DFT results

With DFT (PBEsol), we obtain for the clean RuAl(110) surface with an adsorbed Sb_2 cluster (energetically best arrangement flat on the substrate) a closest Sb···Sb contact within the cluster of 3.34 Å, a shortest adsorbate–Ru(surface) distance of 2.59 Å, a Q$_{Bader}$ of the cluster of -0.05 e, a total Hirshfeld spin moment of the cluster of 0.0 Bohr magnetons and a cluster–support adhesion energy, E$_{adh}$ (gas-phase cluster fixed in the adsorbed geometry as reference, positive for binding) of 7.82 eV.

Calculations on a 2-atom Sb cluster on the hydroxylated m-HfO$_{2}$ (-111) surface, with terminal and bridging OH coverages of 2.3 and 2.3 nm⁻² (lowest-energy non-flat-lying structure) with r2SCAN+rVV10 yield a closest Sb···Sb contact within the cluster of 2.53 Å, a shortest adsorbate–O(surface) distance of 2.28 Å, a Q$_{Bader}$ of the cluster of 0.04 e, a total Hirshfeld spin moment of the cluster of 0.0 Bohr magnetons and a cluster–support adhesion energy, E$_{adh}$ (gas-phase cluster fixed in the adsorbed geometry as reference, positive for binding) of 0.61 eV.

With r2SCAN+rVV10, we obtain for the Sb_n cluster (n = 3) adsorbed on a 1T-phase HfS$_{2}$ monolayer (lowest-energy non-flat-lying structure) a closest Sb···Sb contact within the cluster of 2.66 Å, a shortest adsorbate–S(surface) distance of 2.53 Å, a Q$_{Bader}$ of the cluster of 0.58 e, a total Hirshfeld spin moment of the cluster of 0.0 Bohr magnetons and a cluster–support adhesion energy, E$_{adh}$ (gas-phase cluster fixed in the adsorbed geometry as reference, positive for binding) of 0.99 eV.

With r2SCAN+rVV10, we obtain for a cluster of 5 Sb atoms on the clean β-Si$_{3}$N$_{4}$(0001) surface (lowest-energy non-flat-lying structure) (remark: the surface is metastable, as it has a lower form) a closest Sb···Sb contact within the cluster of 2.80 Å, a shortest adsorbate–N(surface) distance of 2.08 Å, a Q$_{Bader}$ of the cluster of 1.65 e, a total Hirshfeld spin moment of the cluster of 0.8 Bohr magnetons and a cluster–support adhesion energy, E$_{adh}$ (gas-phase cluster fixed in the adsorbed geometry as reference, positive for binding) of 10.61 eV.